DFT results

1. thallium(III) selenide (space group P-1): DD-RSH-CAM calculated widest gap near the Fermi level 0.865 eV, calculated gap between filled and empty levels 0.865 eV